DFT results

Compound	Space group	Case	Functional	Result
Cd3ZnTe4	Cm	-3% biaxial strain parallel to (001)	DFT-PBEsol	cell volume per atom 31.7 Å3/atom
Cr2NiB2	Cmcm	-	DFT-PBE	unit cell dimension a 2.968 Å; lattice parameter b 9.475 Å; lattice parameter c 12.60 Å